Formula	System	Functional	Remark	Result
clean (0001) facet of Ru	tricarbonyl(trimethylenemethane)ruthenium adsorbed on a full inhibitor layer of butyl(dimethylamino)dimethylsilane (bound by SiMe2(nBu)(NMe2) → SiC8H20N* + ½ H2; 1.9 per nm²), less one molecule per cell,, 1.57 nm² cell	transition-state theory on rev-vdW-DF2//r2SCAN+rVV10	not checked against measurements; with estimated vibrations	Arrhenius activation energy of molecular desorption (250 °C) 3.34 eV; log10 of the rate constant of molecular desorption in s⁻¹ (150 °C) -21.6; log10 of the rate constant of molecular desorption in s⁻¹ (250 °C) -14.0; log10 of the rate constant of molecular desorption in s⁻¹ (350 °C) -8.8
clean (111) facet of Cu	reaction Ta(NtBu)(NMe2)3 → C10H26N4Ta* + H* (by C-H scission; Ta(NtBu)(NMe2)3 = (tert-butylimido)tris(dimethylamido)tantalum) at a full inhibitor layer of aniline (bound by aniline → C6H6N* + ½ H2; 5.4 per nm²), 1.48 nm² cell, gas at 10 Pa	transition-state theory on rev-vdW-DF2//r2SCAN+rVV10	not checked against measurements; a surface atom is drawn up, over an unknown barrier; from a constrained structure, not a true saddle; the final products' energy is unknown; with estimated vibrations	log10 of the net rate per site in s⁻¹, ignoring competing reactions (150 °C) -33.9; log10 of the net rate per site in s⁻¹, ignoring competing reactions (250 °C) -28.4; log10 of the net rate per site in s⁻¹, ignoring competing reactions (350 °C) -24.6
clean (111) facet of Pt	reaction Hf(OiPr)4 → Hf(OiPr)3* + OiPr* (Hf(OiPr)4 = tetraisopropoxohafnium), 1.67 nm² cell	optB88-vdW//r2SCAN+rVV10	r2SCAN+rVV10 missed its lab check on barriers; its electronic state is in doubt; the saddle may be that of another motion	activation barrier (from the adsorbed state) 0.76 eV; transition-state energy (relative to the separated reactants) -1.82 eV
TiN(111):F (one F in each N site of the next layer to grow)	tetrakis(dimethylamido)hafnium adsorbed, 0.93 nm² cell	transition-state theory on optB88-vdW//r2SCAN+rVV10	not checked against measurements	log10 of the rate constant of molecular desorption in s⁻¹ (150 °C) 10.0; log10 of the rate constant of molecular desorption in s⁻¹ (250 °C) 11.9
a-Si3N4 with an areal density of 4.3 per nm² for NH2 and 4.3 per nm² for NH	reaction N-H* + MoCp2H2 → N-MoH(C5H5)2* + H2 (MoCp2H2 = bis(cyclopentadienyl)dihydridomolybdenum) at a full inhibitor layer of acetic acid (bound by AcOH + NH2* → C2H3O2* + NH3; 4.3 per nm²), less one molecule per cell,, 1.16 nm² cell, gas at 10 Pa	transition-state theory on r2SCAN+rVV10	not checked against measurements; a structure isn't fully relaxed; from a constrained structure, not a true saddle; its edge-sharing tetrahedra may be unusually reactive; one patch of a glass that a learned potential made; the slab has a lower form; with estimated vibrations	log10 of the prefactor of the reaction from the adsorbed state in s⁻¹ (250 °C) 11.5; log10 of the rate constant of the reaction from the adsorbed state in s⁻¹ (250 °C) -19.7
amorphous Al2O3 with 7.2 OH per nm²	reaction O-H* + MoCl5 → O-MoCl4* + HCl at a full inhibitor layer of acetylacetone (enol) (bound by Hacac + OH* → C5H7O2* + H2O; 3.6 per nm²), less one molecule per cell,, 1.11 nm² cell, gas at 10 Pa	transition-state theory on rev-vdW-DF2//r2SCAN+rVV10	not checked against measurements; a product has no bond to the surface, and might desorb; a surface atom is drawn up, over an unknown barrier; from a constrained structure, not a true saddle; one patch of a glass that a learned potential made; the slab has a lower form; the top may be a constrained point on the way into the layer; with estimated vibrations	log10 of the net rate per site in s⁻¹, ignoring competing reactions (250 °C) 0.4; log10 of the net rate per site in s⁻¹, ignoring competing reactions (400 °C) 0.1; log10 of the net rate per site in s⁻¹, ignoring competing reactions (550 °C) 0.0
amorphous HfO2 with 6.7 OH per nm²	reaction [C2H5O]* + Hf(NEtMe)4 → NEtMe* + [C2H5O]Hf(NEtMe)3 (Hf(NEtMe)4 = tetrakis(ethylmethylamido)hafnium) at a full inhibitor layer of ethanol (bound by EtOH + OH* → C2H5O* + H2O; 5.9 per nm²), less one molecule per cell,, 1.19 nm² cell	optB88-vdW//r2SCAN+rVV10	not checked against measurements; from a constrained structure, not a true saddle; one patch of a glass that a learned potential made	transition-state energy (relative to the separated reactants) 0.81 eV
clean (0001) facet of Co	reaction [C4H9S]* + MoCl5 → Cl* + [C4H9S]MoCl4 at a full inhibitor layer of butanethiol (bound by BuSH → C4H9S* + ½ H2; 6.1 per nm²), 1.47 nm² cell, gas at 10 Pa	transition-state theory on rev-vdW-DF2//r2SCAN+rVV10	not checked against measurements; a higher saddle may lie on the way; an inhibitor lifts off the surface, over an unknown barrier; from a constrained structure, not a true saddle; includes a rearrangement of the surface; the adsorbed precursor is ionized, so this holds only at about one per cell; the top may be a constrained point on the way into the layer; with estimated vibrations	Arrhenius activation energy of the reaction from the adsorbed state (400 °C) 2.96 eV; log10 of the rate constant of the reaction from the adsorbed state in s⁻¹ (400 °C) -10.0